DFT results

With DFT-LDA, we obtain for ordered Ga0.6Al0.4P0.8As0.2 (Cm) (+1% [001] uniaxial strain) a calculated band gap of 1.36 eV.